## hexagonal LiAg$_{3}$SeS (space group P-6m2, No. 187)
r²SCAN results
density ρ: 5.52 g/cc
cohesion energy: 3.00 eV/atom
DOS at the Fermi level: 0.32 per eV per atom

## KYb(CO3)2 (space group C2/c)
r²SCAN results
remark: the magnetic order is undecided
site magnetic moment (max.): 0.91 μ_B
saturation magnetisation μ_0M_s: 0.09 T
E(lowest non-FM order) − E(FM): 0.0 meV per magnetic atom

## trigonal HfTaC (space group P3m1, No. 156)
rev-vdW-DF2 results
ΔE$_{f}$: -0.62 eV/atom

## rhombohedral PtBTe$_{3}$ (space group R-3, No. 148)
HSE06+D3 results
mean atomic volume: 21.3 A^3/atom